formula & case & theory & remark & core-level Hf 4f7/2 binding energy (from the vacuum level of the adsorbate-free surface, calibrated to one measured line) [eV] \\
\hline
clean m-HfO2(-111) & surface Hf atom (bonded to 6 O, and to C of the adsorbate; 1.1 Å below the adsorbate-free surface's top heavy atom) beside intact adsorbed CO, adsorption density 0.76 nm⁻² & PBEsol ΔSCF on r2SCAN+rVV10 geometries & its lab check passed, but had no case like this; its calibration, in a metal, may not carry over; less sure for a transition metal in a compound & 21.48 \\